At the DFT-HSE06 level, Al4AsSe3 (I4/mmm) shows a V/N of 19.3 Å^3/atom.
At the r²SCAN+D3(BJ) level, ScSr<sub>2</sub>SbO<sub>6</sub> (I4/m) shows a V/N of 12.9 Å^3/atom.
According to rev-vdW-DF2, YLaS<sub>3</sub> (Cmcm) has a V/N of 24.2 Å^3/atom.
At the HSE06+D3(BJ) level, PtSnHfSe<sub>6</sub> (R3) (under biaxial strain of +1.2% in the (0001) plane) shows a V/N of 23.5 Å^3/atom.
According to r²SCAN+D4, AgMgCsTe<sub>2</sub> (I-4m2) has a V/N of 33.3 Å^3/atom.
At the DFT-PBEsol level, IrRuMoO<sub>6</sub> (P3m1) shows a V/N of 9.5 Å^3/atom.
According to DFT-r2SCAN, Ga<sub>2</sub>Sc<sub>2</sub>Y<sub>3</sub>N<sub>7</sub> (I4/mmm) has a V/N of 12.5 Å^3/atom.
At the DFT-PBEsol level, NiMoGe (P-6m2) shows a V/N of 13.2 Å^3/atom.
At the TM level, InTeS (Cmcm) (at 4.5 GPa) shows a V/N of 23.9 Å^3/atom.
At the PET-OMat-S (machine-learned potential) level, ScZrRuPt (I-4m2) shows a V/N of 17.7 Å^3/atom.
At the r²SCAN+rVV10 level, GaPdSrBa (R3m) shows a V/N of 35.8 Å^3/atom.
At the SCAN+rVV10 level, rock-salt MgSe (Fm-3m) (under uniaxial strain of -0.75% in the [111] direction) shows a V/N of 20.1 Å^3/atom.